wurtzite AlN with Mg on 8.33% of the cation sites and Zr on 8.33% of the cation sites, (0001) film at +3% biaxial strain, one quasi-random Al40Mg4Zr4N48 cell | r2SCAN+rVV10 | mean atomic charge of Al from Bader analysis: 2.49 e | mean atomic charge of Mg from Bader analysis: 1.70 e | mean atomic charge of Zr from Bader analysis: 2.31 e | mean atomic charge of N from Bader analysis: -2.41 e
Ca-Ti co-doped h-BN-like AlN (12.5% Ca, 12.5% Ti of cation sites), constrained to be planar, stress-free, one quasi-random Al36Ca6Ti6N48 cell | r2SCAN+rVV10 | mean atomic charge of Al from Bader analysis: 2.51 e | mean atomic charge of Ti from Bader analysis: 2.06 e | mean atomic charge of Ca from Bader analysis: 1.39 e | mean atomic charge of N from Bader analysis: -2.31 e
Mg-Si co-doped wurtzite AlN with 16.7% Mg and 16.7% Si on the cation sites, (0001) film at -1% biaxial strain, one quasi-random Al32Mg8Si8N48 cell | r2SCAN+rVV10 | mean atomic charge of Al from Bader analysis: 2.50 e | mean atomic charge of Mg from Bader analysis: 1.69 e | mean atomic charge of Si from Bader analysis: 3.15 e | mean atomic charge of N from Bader analysis: -2.47 e
tetragonal P42/nmc Hf0.5Zr0.5O2 with Al substituting 6.25% of the cation sites and charge-compensating vacancies on 1.56% of the O sites, clamped to the polar phase's (111) plane at +2% biaxial strain, in its own lowest orientation, one quasi-random Hf15Zr15Al2O63 cell | r2SCAN+rVV10 (remark: the tetragonal cell is distorted, and is tetragonal only on average) | mean atomic charge of Al from Bader analysis: 2.59 e | mean atomic charge of Hf from Bader analysis: 2.72 e | mean atomic charge of Zr from Bader analysis: 2.70 e | mean atomic charge of O from Bader analysis: -1.37 e
zinc blende Al0.67Sc0.33N with Ge on 6.25% of the cation sites and compensating vacancies on 2.08% of the cation sites, stress-free, one quasi-random Al28Sc16Ge3N48 cell | r2SCAN+rVV10 | mean atomic charge of Al from Bader analysis: 2.48 e | mean atomic charge of Sc from Bader analysis: 1.87 e | mean atomic charge of Ge from Bader analysis: 2.01 e | mean atomic charge of N from Bader analysis: -2.20 e
B-Gd co-doped wurtzite AlN with 4.17% B and 4.17% Gd on the cation sites, stress-free, one quasi-random Al44B2Gd2N48 cell | r2SCAN+rVV10 | mean atomic charge of Al from Bader analysis: 2.50 e | mean atomic charge of B from Bader analysis: 2.18 e | mean atomic charge of Gd from Bader analysis: 1.86 e | mean atomic charge of N from Bader analysis: -2.46 e
nitrogen-deficient layered hexagonal Al0.67Sc0.33N (no buckling allowed) with Be at a cation fraction of 12.5% compensated by vacancies at 4.17% of the nitrogen positions, stress-free, one quasi-random Al26Sc16Be6N46 cell | r2SCAN+rVV10 | mean atomic charge of Al from Bader analysis: 2.50 e | mean atomic charge of Sc from Bader analysis: 1.87 e | mean atomic charge of Be from Bader analysis: 1.73 e | mean atomic charge of N from Bader analysis: -2.29 e
t-phase ZrO2 (space group P42/nmc) with 6.25 cation% Al and 6.25 cation% Ta, stress-free, one quasi-random Zr28Al2Ta2O64 cell | r2SCAN+rVV10 | mean atomic charge of Al from Bader analysis: 2.59 e | mean atomic charge of Zr from Bader analysis: 2.69 e | mean atomic charge of Ta from Bader analysis: 3.04 e | mean atomic charge of O from Bader analysis: -1.35 e
Lu-doped layered hexagonal AlN (8.33% of cation sites, layers held flat), stress-free, one quasi-random Al44Lu4N48 cell | r2SCAN+rVV10 | mean atomic charge of Al from Bader analysis: 2.52 e | mean atomic charge of Lu from Bader analysis: 1.92 e | mean atomic charge of N from Bader analysis: -2.47 e
In-doped AlN in the planar-constrained layered hexagonal phase (16.7% overall cation substitution, dopants only in every other (0001) plane), stress-free, Al40In8N48 cell | r2SCAN+rVV10 | mean atomic charge of Al from Bader analysis: 2.52 e | mean atomic charge of In from Bader analysis: 1.68 e | mean atomic charge of N from Bader analysis: -2.38 e
tetragonal P42/nmc Hf0.5Zr0.5O2 with Al substituting 12.5% of the cation sites and charge-compensating vacancies on 3.12% of the O sites, clamped to the polar phase's (111) plane at -2% biaxial strain, in its own lowest orientation, one quasi-random Hf14Zr14Al4O62 cell | r2SCAN+rVV10 (remark: the tetragonal cell is distorted, and is tetragonal only on average) | mean atomic charge of Al from Bader analysis: 2.58 e | mean atomic charge of Hf from Bader analysis: 2.73 e | mean atomic charge of Zr from Bader analysis: 2.69 e | mean atomic charge of O from Bader analysis: -1.39 e
wurtzite-type AlN with lutetium substituted on 33.3% of the cation sites, (0001) film at +3% biaxial strain, one quasi-random Al32Lu16N48 cell | r2SCAN+rVV10 | mean atomic charge of Al from Bader analysis: 2.48 e | mean atomic charge of Lu from Bader analysis: 1.94 e | mean atomic charge of N from Bader analysis: -2.30 e
Ga-Gd co-doped wurtzite AlN with 16.7% Ga and 16.7% Gd on the cation sites, stress-free, one quasi-random Al32Ga8Gd8N48 cell | r2SCAN+rVV10 | mean atomic charge of Al from Bader analysis: 2.49 e | mean atomic charge of Ga from Bader analysis: 1.62 e | mean atomic charge of Gd from Bader analysis: 1.87 e | mean atomic charge of N from Bader analysis: -2.24 e
Cr-doped layered hexagonal AlN (4.17% of cation sites, layers held flat), stress-free, one quasi-random Al46Cr2N48 cell | r2SCAN+rVV10 | mean atomic charge of Al from Bader analysis: 2.53 e | mean atomic charge of Cr from Bader analysis: 1.60 e | mean atomic charge of N from Bader analysis: -2.49 e
B+Y co-substituted rocksalt AlN (cation-site fractions: 12.5% B, 12.5% Y), stress-free, one quasi-random Al36B6Y6N48 cell | r2SCAN+rVV10 | mean atomic charge of Al from Bader analysis: 2.52 e | mean atomic charge of Y from Bader analysis: 2.01 e | mean atomic charge of B from Bader analysis: 2.25 e | mean atomic charge of N from Bader analysis: -2.42 e
layered hexagonal (held flat) AlN with Lu on 8.33% of the cation sites, clamped to the wurtzite phase's (0001) plane at -3% biaxial strain, one quasi-random Al44Lu4N48 cell | r2SCAN+rVV10 | mean atomic charge of Al from Bader analysis: 2.52 e | mean atomic charge of Lu from Bader analysis: 1.89 e | mean atomic charge of N from Bader analysis: -2.47 e
wurtzite-type AlN with yttrium substituted on 33.3% of the cation sites, (0001) film at +2% biaxial strain, one quasi-random Al32Y16N48 cell | r2SCAN+rVV10 | mean atomic charge of Al from Bader analysis: 2.48 e | mean atomic charge of Y from Bader analysis: 1.97 e | mean atomic charge of N from Bader analysis: -2.31 e
Sc-doped layered hexagonal AlN (37.5% of cation sites, layers held flat), stress-free, one quasi-random Al30Sc18N48 cell | r2SCAN+rVV10 | mean atomic charge of Al from Bader analysis: 2.51 e | mean atomic charge of Sc from Bader analysis: 1.88 e | mean atomic charge of N from Bader analysis: -2.27 e
polar Pca2₁ HfO2 containing Al on 6.25% of cation sites together with compensating O-site vacancies on 1.56% of O sites, (111) film at 0% biaxial strain, one quasi-random Hf30Al2O63 cell | r2SCAN+rVV10 | mean atomic charge of Al from Bader analysis: 2.59 e | mean atomic charge of Hf from Bader analysis: 2.73 e | mean atomic charge of O from Bader analysis: -1.38 e
P21/c monoclinic phase of ZrO2 with Al dopants at 6.25% of cation sites and charge-neutralizing O vacancies at 1.56% of sites, clamped to the polar phase's (001) plane at 0% biaxial strain, in its own lowest orientation, one quasi-random Zr30Al2O63 cell | r2SCAN+rVV10 | mean atomic charge of Al from Bader analysis: 2.59 e | mean atomic charge of Zr from Bader analysis: 2.68 e | mean atomic charge of O from Bader analysis: -1.36 e
cubic rocksalt (B1) Al0.75Sc0.25N with 2.08% lutetium substitution on the cation sublattice, stress-free, one quasi-random Al35Sc12LuN48 cell | r2SCAN+rVV10 | mean atomic charge of Al from Bader analysis: 2.53 e | mean atomic charge of Sc from Bader analysis: 1.89 e | mean atomic charge of Lu from Bader analysis: 1.93 e | mean atomic charge of N from Bader analysis: -2.36 e
layered hexagonal (held flat) AlN with Sc on 41.7% of the cation sites, with the dopants filling whole columns along c, stress-free, Al28Sc20N48 cell | r2SCAN+rVV10 | mean atomic charge of Al from Bader analysis: 2.51 e | mean atomic charge of Sc from Bader analysis: 1.89 e | mean atomic charge of N from Bader analysis: -2.25 e
a random zinc-blende Al0.5In0.5As alloy | DFT (r2SCAN) | average net atomic charge of Al from Bader analysis: 2.09 e | average net atomic charge of In from Bader analysis: 0.85 e | average net atomic charge of As from Bader analysis: -1.47 e
Ca-Ti co-doped wurtzite Al0.75Sc0.25N with 8.33% Ca and 8.33% Ti on the cation sites, stress-free, one quasi-random Al28Sc12Ti4Ca4N48 cell | r2SCAN+rVV10 | mean atomic charge of Al from Bader analysis: 2.49 e | mean atomic charge of Ti from Bader analysis: 2.03 e | mean atomic charge of Sc from Bader analysis: 1.88 e | mean atomic charge of Ca from Bader analysis: 1.43 e | mean atomic charge of N from Bader analysis: -2.21 e